{"compound": "NbW₃S₇Se", "system": "atomically thin sheet", "method": "SCAN", "density of states within about 0.2 eV of the Fermi level [states/eV per atom]": 0.281}
{"compound": "ScPd6Sb", "space_group": "P4/mmm", "system": "+2.4% biaxial strain in the (100) plane", "method": "r2SCAN meta-GGA", "density of states within about 0.2 eV of the Fermi level [states/eV per atom]": 0.355, "energy relative to the unstrained cell [meV/atom]": 15.06, "mean in-plane stress, positive in tension [GPa]": 6.142}
{"compound": "Ga₅IrZr", "space_group": "P4/mmm", "system": "+2% equibiaxial strain in (001)", "method": "DFT (PBEsol)", "density of states within about 0.2 eV of the Fermi level [states/eV per atom]": 0.417, "mean in-plane stress, positive in tension [GPa]": 2.982}
{"compound": "SnLa", "space_group": "Pm-3m", "method": "WC", "density of states within about 0.2 eV of the Fermi level [states/eV per atom]": 1.462, "mean Fermi velocity [10⁵ m/s]": 3.778}